Simulation summary

## HfO2/SiO2 on strained Si0.75Ge0.25(001) lattice-matched in plane to Si, Si atom (bonded to 2 O at 1.59 to 1.62 Å, 1 Ge at 2.37 Å and 1 Si at 2.37 Å; bonded to the added O; 0.4 Å into the Si0.75Ge0.25 from the Si0.75Ge0.25/SiO2 interface at the channel's upper face) at a Si dangling bond (backed by one Ge, one O and one Si) with added O (charge -1; 0.3 Å into the amorphous SiO2 from the Si0.75Ge0.25/SiO2 interface at the channel's upper face) in a stack
HSE06 ΔSCF results
remark: atoms' shifts narrowly missed their lab check; one small model of the interface; the alloy is an ordered stand-in; the frozen core made Si's shifts 12% too large in test molecules
core-level Si 2p binding-energy shift (relative to the same atom without the defect): 0.20 eV

## non-crystalline HfO2 layer over a non-crystalline SiO2 underlayer, Si atom (bonded to 1 H at 1.47 Å and 3 O at 1.60 to 1.64 Å; bonded to the added H; 1.3 Å into the amorphous SiO2 from the interface) at an O vacancy with added 2 H (charge 0; 0.6 Å into the amorphous HfO2 from the interface) in a stack
HSE06 ΔSCF results
remark: atoms' shifts narrowly missed their lab check; one small model of the interface; includes a wider rearrangement of the stack; the frozen core made Si's shifts 12% too large in test molecules
core-level Si 2p binding-energy shift (relative to the same atom without the defect): 0.10 eV